Computed values

Q: What does LDA give for disodium diselenide (NaSe) (space group Cmce)?
A: The volume is 22 Å³/atom.

Q: What does vdW-DF3-opt1 give for strontium aluminum niobate (Sr2AlNbO6) (space group Fm-3m)?
A: The volume is 12 Å³/atom.

Q: What does HSE give for NaCaLaCl6 (space group P3)?
A: The volume is 24 Å³/atom.

Q: What does r²SCAN give for MgCu2HfTe4 (space group I-42m)?
A: The volume is 30 Å³/atom.